DFT results

Formula  Symmetry  Method  Phonon free energy Fph(50 K) [meV atom⁻¹]  Phonon free energy Fph(100 K) [meV atom⁻¹]  Phonon free energy Fph(200 K) [meV atom⁻¹]  Phonon free energy Fph(298 K) [meV atom⁻¹]  Phonon free energy Fph(600 K) [meV atom⁻¹]  Phonon free energy Fph(1000 K) [meV atom⁻¹]
AlAsO4  I-4  r²SCAN  87  85  76  61  -17  -172
Ca2MgBiSb  Cmc21  r²SCAN+rVV10  25  19  -6  -41  -194  -456
CaTi2O4-type magnesium aluminium oxide  -  r²SCAN  86  85  81  72  11  -123
KLuO2  R-3m  r²SCAN  48  46  34  12  -94  -292